Calculated properties

formula; system; functional; remark; formation energy [eV]
cubic tantalum carbide; neutral tantalum-site vacancy, supercell of 32 atoms, under tantalum-rich conditions; DFT-r2SCAN; doubtful; 4.01
spinel LiTi2S4; neutral sulfur on the lithium site, 28 atoms per supercell, pure elements as reference; PET-OMAD-S (machine-learned potential); -; 3.63